Calculated properties

silicon (Si) (Fd-3m), Zn interstitial at the perfect 60° dislocation, Burgers vector 1/2⟨110⟩, line along ⟨110⟩, glide plane (111), core structure: glide set, with a 5/7 ring and its core atoms paired along the line, one defect per 15.4 Å of line
functional: r²SCAN
distance from Zn to its nearest atom (at the core, charge 0): 2.67 Å
Löwdin charge of Zn (at the core, charge 0): 0.82 e
distance of its best site from the core's centre (charge 0): 0.9 Å
excess Voronoi volume of its best site in the clean core (charge 0): 6.4 %